Computed values

When a single B atom adsorbed on a suspended h-BN monolayer is calculated with dielectric-dependent range-separated hybrid r²SCAN (remark: such values missed their lab check), the (0/+) thermodynamic transition level above the valence band edge is 3.15 eV, the (+1/0) charge transition level relative to the vacuum level is -4.70 eV, the (−/0) thermodynamic transition level above the valence band edge is 5.71 eV and the (0/-1) charge transition level relative to the vacuum level is -2.14 eV.
We ran r²SCAN+rVV10 on interstitial Se inside the layer in free-standing monolayer WSSe (Janus 2H) (remark: the same atoms are lower as another defect; such values missed their lab check) and found that its (+/2+) thermodynamic transition level above the valence band edge is -0.24 eV, its (+/2+) thermodynamic transition level below the conduction band edge is 2.09 eV, its (+2/+1) charge transition level relative to the vacuum level is -5.91 eV, its (0/+) thermodynamic transition level above the valence band edge is 0.29 eV, its (0/+) thermodynamic transition level below the conduction band edge is 1.56 eV and its (+1/0) charge transition level relative to the vacuum level is -5.38 eV.
When a substitutional Ca impurity at the In site (CaIn) in cubic InAs (space group No. 216) is calculated with HSE06 (remark: spin-orbit coupling matters here, and is left out; may be too deep; this method missed its lab check), the (−/0) thermodynamic transition level above the valence band edge is 0.12 eV and the (−/0) thermodynamic transition level below the conduction band edge is 0.30 eV.
We ran HSE06 on a substitutional Cr impurity at the In site (CrIn) in bixbyite In2O3 (in its lowest form at each charge) (remark: not checked against measurements) and found that its (+/2+) thermodynamic transition level above the valence band edge is 0.60 eV, its pressure coefficient of the (+2/+1) transition level relative to the valence band maximum is -22 meV/GPa and its linear pressure coefficient of E_CBM − ε(+2/+1) is 60 meV/GPa.
We ran r²SCAN+rVV10 with HSE06 band edges on interstitial W in In3AlAs4 (space group P-43m) (an ordered alloy) (remark: a lower state may be missing; spin-orbit coupling matters here, and is left out; less sure for a partly filled d or f shell) and found that its (2+/3+) thermodynamic transition level above the valence band edge is 0.42 eV, its (2+/3+) thermodynamic transition level below the conduction band edge is 0.62 eV, its (+/2+) thermodynamic transition level above the valence band edge is 0.66 eV, its (+/2+) thermodynamic transition level below the conduction band edge is 0.38 eV, its (0/+) thermodynamic transition level above the valence band edge is 1.02 eV and its (0/+) thermodynamic transition level below the conduction band edge is 0.02 eV.
We ran r²SCAN+rVV10 on substitutional Cu on the Pt site in freestanding 1T-PtSe2 monolayer (remark: such values missed their lab check) and found that its (2−/−) thermodynamic transition level above the valence band edge is 2.23 eV, its (2−/−) thermodynamic transition level below the conduction band edge is -0.65 eV and its (-1/-2) charge transition level relative to the vacuum level is -3.73 eV.
We ran r²SCAN+rVV10 on an adatom of Fe on free-standing monolayer 2H-WS2 (remark: such values missed their lab check) and found that its (0/+) thermodynamic transition level above the valence band edge is 1.01 eV, its (0/+) thermodynamic transition level below the conduction band edge is 0.96 eV and its (+1/0) charge transition level relative to the vacuum level is -4.94 eV.
We ran DD-r²SCAN on a defect pair of a missing O atom and a substitutional F impurity at the O site (VO–FO) in HfSiO4 (space group No. 141) (in its lowest form at each charge) (remark: its two charges lie on unlike sites or axes; not checked against measurements) and found that its (−/+) thermodynamic transition level above the valence band edge is 6.52 eV, its pressure coefficient of the (+1/-1) transition level relative to the valence band maximum is 7 meV/GPa and its linear pressure coefficient of E_CBM − ε(+1/-1) is 17 meV/GPa.
When a substitutional Pb impurity at the Al site (PbAl) in CuAu-ordered GaAlAs2 (space group No. 115) (an ordered alloy) is calculated with G0W0@r²SCAN + r²SCAN relaxation energies (remark: spin-orbit coupling matters here, and is left out; not converged with the cell's size; not checked against measurements), the (0/+) thermodynamic transition level above the valence band edge is 1.50 eV.
We ran r²SCAN+rVV10 on Re_Mo with an adjacent S vacancy in freestanding single-layer 2H-MoS2 (remark: such values missed their lab check) and found that its (0/+) thermodynamic transition level above the valence band edge is 0.46 eV, its (0/+) thermodynamic transition level below the conduction band edge is 1.31 eV, its (+1/0) charge transition level relative to the vacuum level is -5.70 eV, its (−/0) thermodynamic transition level above the valence band edge is 1.59 eV, its (−/0) thermodynamic transition level below the conduction band edge is 0.18 eV and its (0/-1) charge transition level relative to the vacuum level is -4.57 eV.
When N on C's site next to interstitial H in C (space group Fd-3m) (in its lowest form at each charge) is calculated with r²SCAN, the (0/+) thermodynamic transition level above the valence band edge is 0.42 eV, the pressure coefficient of the (+1/0) transition level relative to the valence band maximum is 1 meV/GPa and the linear pressure coefficient of E_CBM − ε(+1/0) is 5 meV/GPa.
When a substitutional As impurity at the N site (AsN) in α-Si3N4 (space group No. 159) (on the 6c site with 3 Si neighbours at a mean 1.73 Å) is calculated with r²SCAN with HSE06 band edges (remark: the host's gap may be too narrow), the (+/2+) thermodynamic transition level above the valence band edge is 0.90 eV, the (+/2+) thermodynamic transition level below the conduction band edge is 5.23 eV, the (0/+) thermodynamic transition level above the valence band edge is 1.36 eV, the (0/+) thermodynamic transition level below the conduction band edge is 4.77 eV, the (2−/0) thermodynamic transition level above the valence band edge is 5.01 eV and the (2−/0) thermodynamic transition level below the conduction band edge is 1.12 eV.
We ran DD-r²SCAN on a substitutional Cr impurity at the Si site (CrSi) in quartz (SiO2) (space group No. 154) (in its lowest form at each charge) (remark: not checked against measurements) and found that its (−/0) thermodynamic transition level above the valence band edge is 5.71 eV, its pressure coefficient of the (0/-1) transition level relative to the valence band maximum is 68 meV/GPa and its linear pressure coefficient of E_CBM − ε(0/-1) is 61 meV/GPa.
We ran G0W0@r²SCAN + r²SCAN relaxation energies on an interstitial As atom (As_i) in zinc-blende CdS (space group No. 216) (remark: a lower state may be missing; the guest may have taken a host atom's site; not converged with the cell's size; not checked against measurements) and found that its (−/0) thermodynamic transition level above the valence band edge is 2.11 eV.
We ran r²SCAN+rVV10 on r²SCAN geometries on an extra Bi atom in amorphous SiO2 (mean over cells' lowest sites) (remark: not checked against measurements; a learned potential made the glass) and found that its (2+/3+) thermodynamic transition level above the valence band edge is 0.55 eV, its (+/2+) thermodynamic transition level above the valence band edge is 1.61 eV, its (0/+) thermodynamic transition level above the valence band edge is 2.93 eV and its (−/0) thermodynamic transition level above the valence band edge is 5.40 eV.
We ran HSE06 on a substitutional Cr impurity at the Ga site (CrGa) in beta-Ga2O3 (in its lowest form at each charge) (remark: its two charges lie on unlike sites or axes; not checked against measurements) and found that its (+/2+) thermodynamic transition level above the valence band edge is 0.90 eV, its pressure coefficient of the (+2/+1) transition level relative to the valence band maximum is -23 meV/GPa and its linear pressure coefficient of E_CBM − ε(+2/+1) is 69 meV/GPa.